Calculated properties

HSE06 run on SrMoWS6 (space group C2/c) finished: total-energy difference E − E(ordered C2) = -0.130 meV/atom
HSE06 run on KAlSeS (space group P-1, no. 2), P-1 order with 43% unlike pairs finished: total-energy difference E − E(ordered C2) = -0.823 meV/atom
PBEsol run on SrAg2GeS2Se2 (space group P1), P1 order with 50% unlike pairs finished: total-energy difference E − E(ordered C2) = 0.659 meV/atom
PBEsol run on Mg2Sn2PAs3 (space group Pm, no. 6) finished: total-energy difference E − E(ordered C2) = 31.74 meV/atom
MACE-MPA-0 (machine-learned potential) run on Be2Ge2PSbAs2 (space group Pm, no. 6), P1 order with 50% unlike pairs (remark: doubtful: a label or description may not fit the structure that was computed) finished: total-energy difference E − E(ordered C2) = 45.95 meV/atom
MS-B86bl run on Cu2ZnSnS2Se2 (space group P1, no. 1), P1 order with 67% unlike pairs (remark: doubtful: it includes the strain energy of another functional's geometry) finished: total-energy difference E − E(ordered C2) = -3.312 meV/atom
PBE0 run on Zn2Cd2S2SeTe (space group Ama2, no. 40) (remark: doubtful: it includes the strain energy of another functional's geometry) finished: total-energy difference E − E(ordered C2) = 16.28 meV/atom
PBEsol run on Cd2Ge2PBi2As (space group P1, no. 1), P1 order with 50% unlike pairs finished: total-energy difference E − E(ordered C2) = -9.452 meV/atom
PBEsol run on CuAgCdSiSe2Te2 (space group Ama2, no. 40) finished: total-energy difference E − E(ordered C2) = 7.433 meV/atom
SOGGA11 run on La2Co2PbGe3Si2 (space group Cm) (remark: doubtful: it includes the strain energy of another functional's geometry) finished: total-energy difference E − E(ordered C2) = 4.993 meV/atom
SOGGA run on NbWCu2Al4 (space group C222), P-4m2 order (remark: doubtful: it includes the strain energy of another functional's geometry) finished: total-energy difference E − E(ordered C2) = 6.731 meV/atom
HSE12s+SOC run on HfTi2Si3 (space group C2/c, no. 15) (remark: doubtful: it includes the strain energy of another functional's geometry) finished: total-energy difference E − E(ordered C2) = 1.763 meV/atom
WC run on HgZn2Cd2STe4 (space group P1), P1 order with 56% unlike pairs (remark: doubtful: it includes the strain energy of another functional's geometry) finished: total-energy difference E − E(ordered C2) = 3.481 meV/atom
AM05 run on Li2PbSnS2Se2 (space group P-42m, no. 111), P2 order with 67% unlike pairs (remark: doubtful: it includes the strain energy of another functional's geometry) finished: total-energy difference E − E(ordered C2) = 10.93 meV/atom
optB88-vdW run on Li2Al2SeS3 (space group Amm2, no. 38), P1 order with 50% unlike pairs (remark: doubtful: it includes the strain energy of another functional's geometry) finished: total-energy difference E − E(ordered C2) = 126.3 meV/atom
HSE06 run on Y3LuS4Te2 (space group P-1, no. 2), P-1 order with 36% unlike pairs (remark: doubtful: it includes the strain energy of another functional's geometry) finished: total-energy difference E − E(ordered C2) = -0.066 meV/atom
r²SCAN+rVV10 run on CoAlCl6 (space group C2/m, no. 12) finished: total-energy difference E − E(ordered C2) = -0.019 meV/atom
HSE06 run on Cu2Ga2STe3 (space group P1, no. 1), P1 order with 50% unlike pairs finished: total-energy difference E − E(ordered C2) = -0.006 meV/atom
PBEsol+D3(BJ) run on Hg2Sn2AsSb3 (space group Fmm2, no. 42) (remark: doubtful: it includes the strain energy of another functional's geometry) finished: total-energy difference E − E(ordered C2) = 13.31 meV/atom